Calculated properties

Co5PtCu [I4mm] / PET-OMat-S (machine-learned potential) / B_0: 178 GPa
RbBrF6 (rubidium hexafluoridobromate(V)) [No. 166] / GGA-PBEsol / B_0: 13 GPa
ordered Hf0.5Ti0.5NiSi [No. 38] / SevenNet-l3i5 (machine-learned potential) (remark: doubtful: it relaxed to a cell whose proportions differ from the given one's by over 8%) / B_0: 167 GPa
Cr1 Cu3 [No. 221], in the unit cell of CrIr3 / PET-OMat-S (machine-learned potential) / B_0: 77 GPa